{"formula": "o-HfO₂", "sg": "Pca2₁, orthorhombic", "case": "Hf-site Zr (Zr(Hf)), charge state -1, total spin 1/2, approximate point group C1", "xc": "PBEsol on HSE06 geometries", "remark": "the electron may be partly the host's own", "sum of Hf atomic spin populations [electrons]": 0.31, "sum of O atomic spin populations [electrons]": 0.33, "sum of Zr atomic spin populations [electrons]": 0.36}
{"formula": "ordered Hf₀.₅Zr₀.₅O₂", "sg": "Pc, monoclinic", "case": "Hf-site Y (Y(Hf)), polar orthorhombic phase, Hf and Zr on alternating (001) planes, +1 charge state, spin S = 1, ≈C1 symmetry", "xc": "PBEsol on HSE06 geometries", "remark": "a lower, rearranged state exists; the defect's images may have set the spin's place", "sum of Hf atomic spin populations [electrons]": -0.03, "sum of O atomic spin populations [electrons]": 2.06, "sum of Y atomic spin populations [electrons]": 0.00, "sum of Zr atomic spin populations [electrons]": -0.04}